Computed values

With HSE06 ΔSCF on r2SCAN+rVV10 geometries, we obtain for a surface Al atom (bonded to 5 O; 2.5 Å below the adsorbate-free surface's top heavy atom) beside intact adsorbed RuCp2 on bare amorphous Al2O3 substrate (coverage 0.90 × 10¹⁴ cm⁻²) (remark: its lab check passed, but had no case like this; one small patch, and a learned potential made the glass; a bond of the surface opens) a core-level Al 2p3/2 binding-energy shift (relative to the substrate's own line) of 0.18 eV.